Calculated properties

Ni2Si (#62), Nb in solid solution, rich limits set by the pure elements or spontaneous vacancies, ignoring other compounds by RPBE on r2SCAN geometries (remark: not checked against measurements; the whole cell distorts, so it may depend on the cell's size; this route is in doubt) → equilibrium Ea for interstitial diffusion from the ground-state site, Ni-rich 4.57 eV, equilibrium Ea for interstitial diffusion from the ground-state site, Si-rich 4.75 eV
the reaction Al(C2H5)3* → Al(C2H5)2* + C2H5* on Al/Sc-terminated Al3Sc(111) precovered with 6.9 Br per nm², 1.16 nm² cell by r2SCAN+rVV10//rev-vdW-DF2 (remark: the same calculation in rev-vdW-DF2 missed its lab check on clean surfaces' barriers) → energy barrier for the surface reaction from the adsorbed initial state 0.98 eV, transition-state energy relative to the gas-phase reactant 0.34 eV
near-interface O vacancy in interface model 3 of SiO2 on Si(001), 0.9 Å into the Si from interface 1, total charge 0, reaction: Si-Si + H2O → Si-OH + H-Si by HSE06 hybrid DFT (remark: one path at one site in one model; the bonds that change differ from those named; the reactants have a lower arrangement; not checked against measurements) → activation energy of the forward reaction 0.32 eV, EFS − EIS -1.09 eV
monoclinic ZrO2 (P21/c), Cl on O's site next to a vacancy of O, charge +2, spin 1/2, on the O site with 3 Zr at a mean 2.09 Å and the O site with 3 Zr at a mean 2.09 Å, about C1 symmetry by HSE06 hybrid DFT → sum of Cl atomic spin populations 0.08 electrons, sum of O atomic spin populations 0.27 electrons, sum of Zr atomic spin populations 0.65 electrons
α-cristobalite SiO2(101) with a single-silanol density of 4.9 nm⁻², band of the O-H stretch of weakly hydrogen-bonded OH bonded to In and Si (one mode per cell) at the reacting site before the step In-O-H* + HfCl4 → In-O-HfCl3* + HCl (earlier: InMe3 binds at O-H and loses Me as CH4, then H2O replaces the grafted group's Me with OH, releasing CH4 (twice)), 1.6 nm² cell by rev-vdW-DF2 → mean internuclear distance r of the bonds taking part in the stretch 0.988 angstrom
H-elimination step cyclo[CCHCHCHCHCH]* → cyclo[CCCHCHCHCH]* + H* on an Ir(100) slab by harmonic transition-state theory on RPBE//rev-vdW-DF2 → 200 °C forward rate constant, log10(k/s⁻¹) 11.6, 300 °C forward rate constant, log10(k/s⁻¹) 11.9, 400 °C forward rate constant, log10(k/s⁻¹) 12.2, log10 of the reverse reaction rate per site in s⁻¹ at unit coverages and 300 °C 6.9
the reaction Rh(EtCp)(cod)* + O* → Rh(cyclo[CCH2CH2CHCHCH2CH2CH])(EtCp)* + OH* on Rh(211) precovered with 7.9 O per nm², 1.78 nm² cell, cod: 1,5-cyclooctadiene by harmonic transition-state theory on rev-vdW-DF2 (remark: this method missed its lab check on clean surfaces' barriers; the layer rearranges into a higher form than its reference, and a lower one may exist; the barrier may be too high, as the path starts above the reactants' lowest state; the surface itself rearranges; may be too fast, as any rise to the separated fragments isn't counted) → log10 of the forward rate constant in site⁻¹ s⁻¹ at 200 °C and unit coverages -4.0, log10 of the forward rate constant in site⁻¹ s⁻¹ at 300 °C and unit coverages -1.0, log10 of the forward rate constant in site⁻¹ s⁻¹ at 400 °C and unit coverages 1.0
near-interface Ga vacancy, SiO2 on (1-100) GaN, 0.6 Å into the GaN from interface 2, at a site bonded to 3 N + 1 O, Fermi level at the VBM of GaN, against α-Ga by HISS (remark: one site in one model; not converged with the cell's size; a hybrid's energy for a metal is a doubtful reference; not checked against measurements) → formation energy of the defect with charge q = -3 16.16 eV
2H-MoSe2:Fe (P63/mmc, [Fe] = 6.7×10²⁰ cm⁻³, 4.17% of Mo sites), bulk layered crystal, periodic array of neutral dopants, at the undoped r2SCAN+rVV10 lattice, site symmetry mm2, no spin-orbit coupling by TASK on r2SCAN+rVV10 geometries (remark: not checked against measurements; another form is close in energy, and other methods may prefer it) → calculated mean energy of the minority-spin Fe d level in the gap (above the valence band edge) 1.14 eV, calculated bottom of the minority-spin Fe d level in the gap (above the valence band edge) 0.80 eV, calculated top of the minority-spin Fe d level in the gap (above the valence band edge) 1.34 eV, filling of the minority-spin Fe d level in the gap 0.0 %, share on Fe of the minority-spin Fe d level in the gap 48 %
gaseous GaMe2(PH3), name: dimethyl(phosphine)gallium by binary-encounter-Bethe (BEB) theory on G0W0 levels//ωB97X-D3(BJ) (remark: this method missed its lab check) → peak total electron-impact ionisation cross-section 15.9 Å²
an As vacancy near the interface of Al2O3 on As-terminated GaAs(001), 9.4 Å into the GaAs from interface 1, the upper As-terminated (001) face of GaAs against Al2O3, at a site bonded to 4 Ga, Fermi level at the VBM of GaAs, against grey As by HISS (remark: one site in one model; not checked against measurements) → formation energy of the defect with charge q = +3 2.95 eV, formation energy of the defect with charge q = +2 3.23 eV, formation energy of the defect with charge q = +1 3.21 eV, formation energy of the defect with charge q = 0 4.21 eV, formation energy of the defect with charge q = -1 5.13 eV
HfC (#225), Ta_i diffusion by optB86b-vdW on r2SCAN geometries (remark: not checked against measurements) → activation energy for migration in three dimensions 1.58 eV, highest saddle-point energy along the Ta diffusion path relative to bulk Ta 11.39 eV
a-In–Ga–Zn–O with cation ratio In:Ga:Zn = 4:1:1, In atom (bonded to 5 O; 3.12 Å from the defect) at interstitial H (charge +1; as a hydroxyl; nearest metals Zn at 2.4 Å, Ga at 2.5 Å, In at 2.6 Å, In at 2.8 Å and In at 2.9 Å) by HSE06 on r2SCAN geometries (remark: such values missed their lab check, which had only other elements; a learned potential made the glass) → ¹¹⁵In nuclear quadrupole coupling constant (C_Q) 110 MHz
alpha-Ga2O3 (R-3c), interstitial Pd, with the pure elements as reservoirs by HSE06 hybrid DFT (remark: a lower state may be missing; a hybrid suits this metal reservoir poorly; not checked against measurements) → ΔHf (EF = E_VBM + Eg/2) 4.27 eV, favoured charge state with the Fermi energy at the middle of the band gap 2 e, defect formation energy of the +3 charge state for EF at the valence band edge -2.33 eV, defect formation energy of the +2 charge state for EF at the valence band edge -0.37 eV, defect formation energy of the +1 charge state for EF at the valence band edge 2.93 eV, defect formation energy of the 0 charge state for EF at the valence band edge 6.60 eV
(0001)-oriented beta-Si3N4 with surface concentrations of 6.0 NH2/nm2 and 6.0 NH/nm2, reaction N-Ta(NtBu)(NEt2)2* + NH3 + NH3 → N-Ta(NtBu)(NH2)(NEt2)* + HNEt2 + NH3 (co-reactant's ligand exchange; following N-H* + Ta(NtBu)(NEt2)3 → N-Ta(NtBu)(NEt2)2* + HNEt2; the grafted Ta is bonded to one NH of the surface), 1.50 nm² cell by HSE06-D3(BJ)//r2SCAN+rVV10 (remark: not checked against measurements) → E_coads of both molecules prior to reaction, negative for binding -0.82 eV, overall reaction energy ΔE (isolated reactants → isolated products) 0.20 eV, reaction energy ΔE at the best site sampled, with reactants and products at infinite separation 0.13 eV, energy change on going from infinitely separated reactants to surface-bound products, before any desorb -0.16 eV, joint desorption energy of the two gaseous products 0.35 eV
SiH3Cl adsorbed on Si-terminated tetragonal MoSi2(112) precovered with 4.0 N(CH3)2 per nm², 1.24 nm² cell by rev-vdW-DF2 → Si-H bond length of the adsorbed species 1.49 angstrom, Si-Cl bond length of the adsorbed species 2.07 angstrom
a single Co adatom on Mo(110) with Pd in a quarter of its top layer by r2SCAN+rVV10 (remark: not checked against measurements; functionals disagree on its spin; the added element's arrangement is assumed) → lowest-barrier direction's hop activation energy 0.595 eV, exchange diffusion barrier with a surface atom 0.733 eV
4H-SiC (#186), carbon-on-silicon antisite adjacent to an aluminum substitutional on silicon, 4H polytype, charge 0, spin 1/2, on the quasi-cubic site of Si and the quasi-cubic site of Si, about C1 symmetry, nucleus: C with 4 Si at 1.88 to 1.90 Å, 2.99 Å from the atom with the most spin by r2SCAN on HSE06 geometries (remark: in a test radical the isotropic part was over 25% off the all-electron value) → carbon-13 contact hyperfine coupling 13.7 MHz, b(¹³C) (where A∥ = a + 2b) 8.45 MHz
hydroxylated anatase TiO2(001), with 4.7 terminal OH per nm², surface Ti atom (bonded to 5 O, and to N of the adsorbate; 1.6 Å below the adsorbate-free surface's top heavy atom) beside intact adsorbed benzotriazole, coverage 0.78 per nm² by PBEsol ΔSCF on r2SCAN+rVV10 geometries (remark: its lab check passed, but had no case like this; the real surface's full reconstruction is left out; its calibration, in a metal, may not carry over; less sure for a transition metal in a compound) → Ti 2p3/2 binding energy (referenced to the vacuum level of the adsorbate-free surface, calibrated to one measured line) 463.04 eV
the reaction SiHBr3* → SiHBr2* + Br* on Si-terminated HfSi(210) (axes b < c < a) by rev-vdW-DF2 (remark: not checked against measurements) → energy of reaction with all species adsorbed separately -0.95 eV
intermediate formed when WO2Cl2 undergoes gas-phase ligand exchange with BBr3 to yield WO2BrCl and BBr2Cl, singlet, with both the old and the new bonds by PW6B95-D3(BJ)//ωB97X-D3(BJ) (remark: not checked against measurements) → H(298 K) − ΣH(free reactants, 298 K) 24.7 kJ mol⁻¹
Al(C2H5)2F* → Al(C2H5)2* + F* on D0₂₃-ZrAl3(110), Al-terminated by harmonic transition-state theory on optB88-vdW//rev-vdW-DF2 (remark: the same calculation in rev-vdW-DF2 missed its lab check on barriers; a reactant or product has no intact minimum) → 200 °C forward rate constant, log10(k/s⁻¹) 8.3, 300 °C forward rate constant, log10(k/s⁻¹) 9.1, 400 °C forward rate constant, log10(k/s⁻¹) 9.7, reactive sticking coefficient at 300 °C (log10) 0.0
AlN model cluster AlF2(H2O)-NHAl(OH)2(H2O) at the first transition state of its aluminum–nitrogen bond cleavage by HF in aqueous medium, 3 further explicit waters, etchant at 1 mol/L, a path on which the metal first binds the new group; at this point: Al-F forms by B3LYP-D4/C-PCM → Al–N_LG distance (LG: leaving group) 1.885 angstrom, absolute value of the imaginary frequency 98 1/cm, aluminum–fluorine separation along the forming bond 2.730 angstrom, ∠(incoming group···central atom–leaving group) 78 degrees
amorphous oxide of In and Zn in the atomic ratio 2:1, O atom (bonded to 2 In and 2 Zn at 1.94 to 2.24 Å) (the higher in coupling of 2 such), defect-free, quenched sample 7 by HSE06 on r2SCAN geometries (remark: such values missed their lab check; a learned potential made the glass) → NQCC C_Q for ¹⁷O -2.05 MHz
O_i near the SiO2/Si3N4 interface, 1.5 Å into the amorphous Si3N4 from interface 2, bonded to 3 Si at charge +2, bonded to 2 Si at charge -2 by HSE06 hybrid DFT (remark: one site in one model; the defect moves or rebonds away from this site) → M_tot (spin) for charge state +2 0.00 μB, d_min of the O atom (bond to Si, q = +2) 1.723 angstrom, IAO-based partial atomic charge on O at total charge +2 -0.81 e
a-In–Ga–Zn–O with cation ratio In:Ga:Zn = 2:1:1, In atom (bonded to 4 O and 1 H; to 6 O without the defect; 2.07 Å from the defect) at an O vacancy holding two H (charge +2; as one H on metal and a hydroxyl; the missing O was bonded to 1 In, 2 Ga and 1 Zn; nearest metals Ga at 1.7 Å, Zn at 2.0 Å, In at 2.2 Å, Ga at 2.9 Å and In at 3.8 Å) by LAK on r2SCAN geometries (remark: such values missed their lab check, which had only other elements; a learned potential made the glass) → ¹¹⁵In nuclear quadrupole coupling constant (C_Q) 197 MHz
theta-Al2O3, interstitial hydrogen atom adjacent to a silicon substitutional on aluminum, charge +1, spin 1/2, on the Al site with 4 O at a mean 1.77 Å, about C1 symmetry, nucleus: H with 1 O at 1.41 Å, part of the defect and with the most spin by r2SCAN on HSE06 geometries (remark: this charge is never the stable one) → ¹H isotropic hyperfine coupling constant 757 MHz, electron–nuclear dipolar coupling A_dip of ¹H (A∥ = A_iso + 2A_dip) 15.0 MHz, atomic spin population (Voronoi partitioning) 0.467 electrons
bilayer of MoSiGeN4 (N-Ge-N-Mo-N-Si-N from the bottom) on WSi2N4 sliding from AbBcBbA BcCaCcB to AbBcBbA CaAbAaC stacking, sites lettered from the bottom, anions in capitals, strained to a common lattice by rev-vdW-DF2 (remark: not checked against measurements) → a-axis lattice constant 2.931 angstrom, change in the electrostatic potential step (top vacuum minus bottom vacuum) -218.3 mV, 2D ferroelectric polarization (half the magnitude of the out-of-plane dipole change per area on switching) 0.966 pC/m, peak interlayer shear stress (out of AbBcBbA BcCaCcB stacking) 546 MPa
InGaZnO4 (#10), rhenium substitutional on gallium, Ga and Zn ordered in rows, charge +1, spin 3/2, about C1 symmetry, nucleus: Ga with 5 O at 1.85 to 2.21 Å, 3.5 Å from the atom with the most spin by DD-PBE0 on HSE06 geometries → e²qQ/h for ⁶⁹Ga 13.6 MHz, atomic spin population (Voronoi partitioning) 0.018 electrons
Y2Si2O7 (amorphous), one Kr atom, at one cell's lowest site, centred 2.44 Å from the nearest atom of the undisturbed glass, closest contact Kr to O 2.82 Å, at rest by r2SCAN+rVV10 (remark: a learned potential made the glass; bonds of the glass change) → highest harmonic frequency of the guest (host atoms fixed) 150 1/cm, ω_harm of the guest (2nd highest mode, fixed host) 120 1/cm, harmonic vibrational frequency of the guest's 3rd highest mode with the glass atoms frozen 90 1/cm
ScAl (Pm-3m), In on Al's site by PBEsol on r2SCAN geometries (remark: not checked against measurements) → dissolution energy of In with elemental bulk In and Al as reference states 0.12 eV
reaction ZrBr* + H* → Zr* + HBr* on Si-terminated ZrSi2(021) (axes c < a < b) by rev-vdW-DF2 (remark: this method missed its lab check; the path's real top is probably higher; probably too high; only an estimate, as no saddle converged; the top lies below the separated reactants or products) → activation barrier from reactants adsorbed at infinite separation 2.53 eV